Calculated properties

CoTi2S4 [C2/m]
functional: MACE-MPA-0 (machine-learned potential)
formation energy: -1.1 eV/atom